DFT results

| Crystal | Space group | System | Method | Calculated band gap [eV] |
|---|---|---|---|---|
| tetragonal B₃CPd₈ | P422 | - | HSE06 | 0.00 |
| In3BN3P | P3m1 | -2% biaxial strain in the (11-20) plane | AM05 | 0.00 |
| tetragonal Nb₅Ru | P4/mmm | uniaxially strained by +1.6% along [100] | WC | 0.00 |
| rhombohedral CCdN₂ | R3̄m | (0001) in-plane biaxial strain of -1% | GW (G0W0@HSE06) | 4.32 |
| In3Al2Sb5 | Cm | - | HSE06 | 1.01 |
| orthorhombic NiPrSi₂ | Amm2 | - | HSE06 | 0.00 |
| monoclinic MnMoS₄ | P2/m | - | rev-vdW-DF2+SOC | 0.00 |
| Ge2SiC | Pmm2 | +3% biaxial strain in the (001) plane | r2SCAN | 0.00 |
| rhombohedral CdPb₄STe₄ | R3m | shear strain of +3.6% between the [112̄0] and [11̄00] directions | PBEsol | 0.37 |
| SrAu2Si2 | I4/mmm | on the lattice of SrCu2Si2 | HSE12s | 0.00 |
| CsKCd2As2 | C2/m | - | HSE06 | 0.44 |
| monoclinic ordered In₀.₂₅Al₀.₇₅P₀.₅Sb₀.₅ | Cm | (001) in-plane biaxial strain of +1% | HSE06 | 1.61 |